Computed values

DFT-LDA run on Ge2S5Sb2 in Cm finished: formation energy = -0.33 eV atom⁻¹
GGA-PBE run on LaAgSTe in P21/c finished: electron effective mass = 0.38 mₑ
GGA-PBE run on Cd9Ga3V2 in P-3m1 finished: formation energy = 0.05 eV atom⁻¹
GGA-PBEsol run on CoNb4Si in P4/mcc finished: formation energy = -0.39 eV atom⁻¹
r²SCAN run on Ca3N4SrZn2 in Amm2, +1.5% (001) biaxial strain, out-of-plane dimension fixed (remark: doubtful) finished: electron effective mass = 1.30 mₑ
PET-OMAD-S+D3(BJ) (machine-learned potential) run on 1T-hafnium diselenide in P-3m1 finished: elastic constant C44 = 25.50 GPa, Poisson's ratio (Voigt–Reuss–Hill average) = 0.199
GGA-PBEsol run on Cd2SSe in Pmn2_1 finished: volume per atom = 26.7 A^3/atom
GGA-PBE run on tetragonal silver indium selenide finished: mass per unit volume = 5.458 g/cm^3, average nearest-neighbour interatomic distance = 2.653 Å, a-axis length = 6.194 Å, length of lattice vector c = 12.07 Å, average nearest-neighbor distance at the 4-coordinate Ag site = 2.673 Å; vs experimental value: density 5.81 g/cm³ (chalcopyrite, X-ray), a = 6.09, c = 11.67 Å (chalcopyrite)
LAK run on MnFe3Pt2Pd2 in Pmmm finished: calculated band gap = 0.00 eV
GGA-PBE run on In3N4Y in Pm-3m finished: volume per atom = 13.6 A^3/atom
GGA-PBE run on BaIPPb in Pmm2 (remark: doubtful: the gap is so narrow that the bands may be crossed or inverted) finished: calculated minimum direct band gap = 0.850 eV
GGA-PBEsol run on Sn3SiGe4 in P-43m finished: DOS near E_F (about ±0.2 eV) = 0.029 states/eV per atom
r2SCAN+rVV10 run on MgSnS2 in P4/nmm, at 6 GPa finished: relative volume variation = -19.13 %
PBE+D3(BJ) run on SbScSe3 in Cm, under 1 GPa pressure finished: calculated band gap = 0.33 eV
rVV10 run on Pd2S2SeTe in P2_1 finished: a-axis length = 5.846 Å, unit-cell parameter b = 7.793 Å, length of lattice vector c = 5.974 Å, mass per unit volume = 5.900 g/cm^3, average nearest-neighbour interatomic distance = 2.385 Å, lattice angle β of the conventional cell = 90.39 deg
PBE+D3(BJ) run on Ga4S2SeTe in P3m1, -3% (0001) biaxial strain finished: out-of-plane strain ε_⊥ for the (0001) orientation = 1.659 %